hybrid DFT (HSE06) gives titanium digermanide (I4/mmm, tetragonal) (constrained to the WGe2 lattice) (remark: without LO-TO splitting) a highest Γ-point phonon frequency of 243 1/cm. SevenNet-l3i5+D3(BJ) (machine-learned potential) gives zinc silicon nitride (R3m, rhombohedral) (remark: without LO-TO splitting) a highest Γ-point phonon frequency of 1046 1/cm.